substitutional C on the Si site near the SiO₂/4H-SiC(112̄0) interface, 4.8 Å into the amorphous SiO2 from interface 2, at a site bonded to 4 O by r2SCAN (remark: one site in one model; shallow levels aren't counted) → equilibrium defect charge for any Fermi-level position in the band gap of 4H-SiC 0.00 e